First-principles data

Calculations on Ra2MgCaSe4 (space group P2/m) with r2SCAN meta-GGA yield an energy of formation of -1.9 eV per atom. With DFT (PBEsol), we obtain for BaRaCaWO6 (space group F-43m) a Poisson's ratio (Hill average) of 0.271, a longitudinal speed of sound in a polycrystal of 5.272 km/s, a transverse speed of sound in a polycrystal of 2.957 km/s and an elastic Debye temperature of 398.3 K. Calculations on CsAgH2I4 (space group I422) with HSE06 hybrid DFT (remark: without LO-TO splitting) yield a top optical phonon of 653 cm⁻¹. With DFT (PBEsol), we obtain for Li3SbS4 (space group P-43m) (+1% biaxial strain in the (001) plane, other dimensions held) (remark: doubtful) a static permittivity of 7. Calculations on K2TlVSe4 (space group I-42m) (+2% [001] uniaxial strain, lateral dimensions fixed) with HSE06 hybrid DFT yield a calculated band gap of 2.2 eV. Calculations on Sc2SiGeO7 (space group Cm) with r2SCAN meta-GGA yield a density of 3.817 g/cm³, a mean distance to the nearest neighbour of 1.746 Å, a lattice constant a of 6.527 Å, a lattice constant b of 8.599 Å, a lattice constant c of 4.809 Å and a β of the conventional cell of 102.7 °. Calculations on La2RuAgC (space group P4/mmm) with DFT (PBEsol) yield a volume of 22 Å³ per atom. Calculations on CdI2-type HfS2 (under biaxial strain of +1.5% in the (0001) plane) with r²SCAN+D3(BJ) yield a lattice constant a of 3.674 Å, a lattice constant c of 5.825 Å, a density of 5.916 g/cm³, a mean distance to the nearest neighbour of 2.546 Å, a shortest distance from Hf to its first shell of neighbours of 2.546 Å and a longest distance from Hf to its first shell of neighbours of 2.546 Å. In experiments on unstrained HfS2 (P-3m1), the density is 6.03 g/cm³. In experiments on unstrained HfS2 (hexagonal, P-3m1), a = 3.64 Å.